| crystal | symmetry | case | theory | d_NN(Mn–S) at q = 0 [angstrom] | magnitude of the Mn displacement from its lattice site for defect charge 0 [angstrom] |
|---|---|---|---|---|---|
| galena (PbS) | Fm-3m | Mn on Pb's site | r²SCAN+rVV10 | 2.54 | 0.37 |